orthorhombic GdIn3O6 in Pcca, No. 54 by r²SCAN → formation enthalpy -2.29 eV atom⁻¹
Cu2NiIn in Pnma by r²SCAN → cell volume per atom 13.8 Å^3/atom
Bi2Cu2O5 in Pbcn by r2SCAN+rVV10 → volumetric mass density 8.73 g/cc, energy above the convex hull of competing phases 39 meV/atom, cohesion energy 4.15 eV atom⁻¹
ScCo3B2 in P6/mmm by r²SCAN → formation enthalpy -0.46 eV atom⁻¹
monoclinic CoTiMoS6 in Pm, No. 6 by r2SCAN+rVV10 → cell volume per atom 17.1 Å^3/atom
monoclinic LiFeP2O7 in P2_1/m, No. 11 by r2SCAN+U → G-modulus 83 GPa, modulus of elasticity 211 GPa
orthorhombic Na2ZnH2O in Cmc2_1, No. 36 by r²SCAN → formation enthalpy -0.77 eV atom⁻¹
tetragonal BaCo2O3 in I4_1/amd, No. 141 by r²SCAN → magnetic moment per atom 0.00 μ_B/atom
rhombohedral SrNiF6 in R-3, No. 148 by r²SCAN → formation enthalpy -2.75 eV atom⁻¹
ScPdB in P-62m by r²SCAN → cell volume per atom 13.5 Å^3/atom
tetragonal ZrRuO4 in I4_1/amd, No. 141 by r²SCAN → cell volume per atom 10.2 Å^3/atom
orthorhombic Ti7Mn8ZnH2 in Cmmm, No. 65 by r²SCAN → formation enthalpy -0.14 eV atom⁻¹
rhombohedral Sc2GeSe5 in R-3m, No. 166 by r2SCAN+rVV10 → cell volume per atom 25.5 Å^3/atom
monoclinic ZrTa2Ge3 in P2_1/c, No. 14 by r²SCAN → volumetric mass density 10.57 g/cc, energy above the convex hull of competing phases 64 meV/atom, N(EF) 0.33 per eV per atom
triclinic La2Fe2GaGe2Si in P1, No. 1, double counting: fixed, bands: r2scan, kelvin: 600 by r2SCAN+DMFT at 600 K with a fixed double counting, paramagnetic → paramagnetic DMFT band gap 0.0 eV, DMFT long-time local moment along one axis in the paramagnetic state, maximum over sites 1.11 μB, largest single-axis instantaneous local moment from dynamical mean-field theory 2.05 μB
tetragonal AgZn2FeTe4 in I-42m, No. 121 by r2SCAN+rVV10 → volumetric mass density 5.81 g/cc, cohesion energy 2.94 eV atom⁻¹
trigonal Cd6BeCoCr16S32 in P3m1, No. 156 by r²SCAN → formation enthalpy -1.00 eV atom⁻¹
triclinic InSbSiSe5 in P-1, No. 2 by r2SCAN+rVV10 → cell volume per atom 27.9 Å^3/atom
orthorhombic ordered Cs0.25K0.5Li0.25Ge in Pnma, No. 62 by HSEsol → magnetic moment per atom 0.00 μ_B/atom
Ca4Ga5As in P-3m1 by r²SCAN → magnetic moment per atom 0.00 μ_B/atom
Cs2Se in Pnma by r²SCAN → B0 13 GPa
La2CuFeO6 in Pmn21 by r2SCAN+U → G-modulus 80 GPa, modulus of elasticity 206 GPa
orthorhombic Y2MoO7 in Immm, No. 71 by r2SCAN+rVV10 → cell volume per atom 12.6 Å^3/atom
orthorhombic Fe6Ga2B in Pnnm, No. 58 by revTPSS → volumetric mass density 8.09 g/cc, N(EF) 0.54 per eV per atom